Simulation summary

r²SCAN+rVV10 predicts that a 5-layer stack of BN in Ab Bc Cb Bc Cb stacking (sites lettered from the bottom, anions in capitals) has a spacing between the facing atomic planes of layers 1 and 2 (from the bottom) of 3.278 Å, a spacing between the facing atomic planes of layers 2 and 3 (from the bottom) of 3.272 Å, a spacing between the facing atomic planes of layers 3 and 4 (from the bottom) of 3.269 Å and a spacing between the facing atomic planes of layers 4 and 5 (from the bottom) of 3.285 Å.